Computed values

When CaFePdGe2 [#119] is calculated with DFT-r2SCAN (remark: not the ground state), the transverse speed of sound in a polycrystal is 2.531 km/s and the elastic Debye temperature is 320.5 K.
We ran revTPSS on Hf4CuAl [#123] (at the lattice parameters of Ti4CuAl) and found that its density of states within about 0.2 eV of the Fermi level is 0.680 states/eV per atom.
When Au2Sn3Pb [#132] is calculated with DFT-HSE06 (remark: doubtful: it includes the strain energy of another functional's geometry), the energy relative to the Pn-3m order is -8.286 meV/atom.
We ran G0W0+BSE on C7H3F2N [P21/m] (at 1 GPa) and found that its binding energy of the lowest direct exciton is 1.476 eV, its energy of the lowest bright exciton is 4.271 eV and its refractive index at 589 nm with excitons is 1.743.